With optB88-vdW, we obtain for ZrPt2Se4Te2 (space group P-3m1) a calculated energy band gap of 0.00 eV.

With M05-2X, we obtain for HgMg$_3$S$_2$Te$_2$ (space group R3m) a calculated energy band gap of 3.07 eV.